Calculated properties

Crystal  Symmetry  System  Method  Ionization potential [eV]
Bi₂PbPo₄  No. 166  nanosheet, number of layers: 1  DFT-LDA  4.74
RhCa₂F₈(001) slab  No. 12  8.5 Å thick film  DFT (PBEsol)  6.08
AlZnAsSe(112̄0) slab  No. 160  6.0 Å thick film  DFT (r2SCAN)  5.75
ZrSr₂O₄(010) slab  No. 55  5.1 Å thick film  DFT (r2SCAN)  4.23
Cd3Zn2S5  -  (100) film, about 8 Å thick ({110} on the underlying cubic axes), with Se for the outermost S  DFT (PBEsol)  5.68
In2AsSb  I-42d  (110) surface, 11.2 Å film  hybrid DFT (HSE06)  5.04
aragonite CaCO3  Pnma  (001) surface, 7.9 Å film  DFT (PBEsol)  5.06
MgPb6S7  C2/m  (001) surface, 9.1 Å film  DFT-LDA  4.87
Pt₃S₂Te₄  -  nanosheet  DFT (r2SCAN)  4.90
SrCuInS3  P21/m  (010) surface, 7.8 Å film  TASK  4.74
Al₂InB₂As₅(112̄0) slab  No. 160  3.8 Å thick film  DFT (PBEsol)  5.46
CaHSBr(112̄0) slab  No. 186  10.8 Å thick film  r²SCAN+SOC  6.38
PbCsAs(010) slab  No. 160  15.3 Å thick film  hybrid DFT (HSE06)  3.02
Zn₂HgSe₂Te(112̄0) slab  No. 156  4.2 Å thick film  r²SCAN+rVV10  5.75
PtZnLa₂O₆(112̄0) slab  No. 148  8.5 Å thick film  hybrid DFT (HSE06)  6.40
GdTlSe2  R-3m  (11-20) surface, 8.3 Å film  DFT (r2SCAN)  4.64